Simulation summary

When L12 scandium trialuminide [Pm-3m] is calculated with PET-OMat-S (machine-learned potential), the V/N is 17.3 Å^3/atom.
We ran PET-OMat-S+D3(BJ) (machine-learned potential) on Ga4SeS3 [P-3m1] (P-3m1 order with 0% unlike pairs) and found that its V/N is 22.2 Å^3/atom.